r2SCAN gives FePd2Pt (space group #69) ((100)-layered antiferromagnetic order) (remark: doubtful: it includes the strain energy of another functional's geometry) an energy relative to the ferromagnetic start of 85.10 meV per Fe atom.

LAK gives LaBiFe2O6 (space group #155) ((0001)-layered antiferromagnetic order) (remark: doubtful: it includes the strain energy of another functional's geometry) an energy relative to the ferromagnetic start of -710.2 meV per Fe atom.

PW91 gives Fe4ZnB4Si (space group Cmmm) (no spin) (remark: doubtful: it includes the strain energy of another functional's geometry) an energy relative to the ferromagnetic start of 80.38 meV per Fe atom.

LDA predicts that ZrFe4Al8 (space group I4/mmm) (no spin) (remark: doubtful: it includes the strain energy of another functional's geometry) has an energy relative to the ferromagnetic start of 113.1 meV per Fe atom.

WC predicts that L12 Fe3Al (space group Pm-3m) (spins alternating (111) planes) (remark: doubtful: it includes the strain energy of another functional's geometry) has an energy relative to the ferromagnetic start of 141.3 meV per Fe atom.

BLYP predicts that cubic BaFeO3 (space group #221) (spin polarisation off) has an energy relative to the ferromagnetic start of 1230 meV per Fe atom.

PW91 gives cubic perovskite SrFeO3 ((111)-layered antiferromagnetic order) (remark: doubtful: it includes the strain energy of another functional's geometry) an energy relative to the ferromagnetic start of 256.3 meV per Fe atom.

LDA+U gives SrFe2P4O14 (space group #2) (spin polarisation off) (remark: doubtful: it includes the strain energy of another functional's geometry) an energy relative to the ferromagnetic start of 2278 meV per Fe atom.

r2SCAN gives mawbyite (H2PbFe2As2O10) ((110)-layered antiferromagnetic order) (remark: doubtful: it includes the strain energy of another functional's geometry) an energy relative to the ferromagnetic start of -60.22 meV per Fe atom.

r2SCAN gives Pb2FeNbO6 (space group Pmm2) (no spin) (remark: doubtful: it includes the strain energy of another functional's geometry) an energy relative to the ferromagnetic start of 1291 meV per Fe atom.

LDA predicts that NaFeSn2O6 (space group #15) (spin polarisation off) (remark: doubtful: it includes the strain energy of another functional's geometry) has an energy relative to the ferromagnetic start of -264.3 meV per Fe atom.

LDA gives Fe3TlSe3 (space group #176) ((0001)-layered antiferromagnetic order) (remark: doubtful: it includes the strain energy of another functional's geometry) an energy relative to the ferromagnetic start of 134.4 meV per Fe atom.

PBEsol predicts that D019 Fe3Sn (space group P63/mmc) (no spin) (remark: doubtful: it includes the strain energy of another functional's geometry) has an energy relative to the ferromagnetic start of 367.9 meV per Fe atom.

PBE predicts that L10 FePd ((100)-layered antiferromagnetic order) (remark: doubtful: it includes the strain energy of another functional's geometry) has an energy relative to the ferromagnetic start of 99.18 meV per Fe atom.

LAK predicts that alpha-Fe2O3 (space group R-3c) (no spin) (remark: doubtful: it includes the strain energy of another functional's geometry) has an energy relative to the ferromagnetic start of 1432 meV per Fe atom.

PBEsol gives hexagonal FeGe (spin polarisation off) an energy relative to the ferromagnetic start of 198.1 meV per Fe atom.